First-principles data

Within mBEEF, the (10-10) surface of CePd2In [P63/mmc] (4.0 Å film) is found to have a work function of 3.35 eV.
Within DFT-r2SCAN, the Zn4Ag(110) surface [I4/m, tetragonal] (8.7 Å thin film) is found to have a surface energy of 1.05 J/m2.
Within DFT-HSE06, a neutral O interstitial in Cd3Zn5S2Te6 [Cm] (32-atom cell) is found to have a computed widest gap near the Fermi level of 1.531 eV and a computed gap between filled and empty levels of 1.531 eV.
Within DFT-HSE06, the AlRu4Ti5(110) surface [P4/mmm, tetragonal] (8.7 Å thin film) is found to have a density of states within about 0.2 eV of the Fermi level of 0.523 states/eV per atom.